Calculated properties

Task: estimate the r²SCAN+rVV10 result for La4P3S [Cmmm].
Answer: interband ε2 (3 eV) 6.1 and interband ε2 (5 eV) 7.2

Task: estimate the r2SCAN result for GaMn2Pt9 [P4/mmm].
Answer: log moment slope with log volume 0.46 and hydrostatic bulk modulus 231 GPa

Task: estimate the r2SCAN result for Sc4RhPt2Zn [R-3m].
Answer: plasma frequency 4.69 eV, rms Fermi velocity 5.64 ×10⁵ m/s, resistivity times mean free path 13.5 ×10⁻¹⁶ Ω m², lowest plasma frequency 4.47 eV, highest plasma frequency 4.80 eV and resistivity times mean free path along best axis 13.0 ×10⁻¹⁶ Ω m²

Q: What does r2SCAN give for AgZnAl2 [P4mm]?
A: The resistivity times mean free path along worst axis is 9.28 ×10⁻¹⁶ Ω m².

Q: What does r2SCAN give for GaSc4Se2Te [P2/m]?
A: The mean Bader charge (Sc) is 1.56 e, the mean Bader charge (Ga) is -1.88 e, the mean Bader charge (Te) is -1.39 e and the mean Bader charge (Se) is -1.49 e.

Task: estimate the r²SCAN+U result for F7Fe4O [P21].
Answer: volume 11.9 Å³ per atom

Q: What does r2SCAN give for AuS2Sc4Se [P2/m]?
A: The states at the Fermi level is 0.59 per eV per atom.

Task: estimate the r2SCAN result for AgBa2Ge3Pt4 [P-4m2].
Answer: unscreened plasma energy of free electrons 4.14 eV, least unscreened plasma energy over polarisations 3.04 eV, lowest plasmon 12.22 eV, plasmonic quality −ε1/ε2 at 633 nm 0.12, sunlight absorbed by an opaque piece 43 % and daylight through a 10 nm film 33 %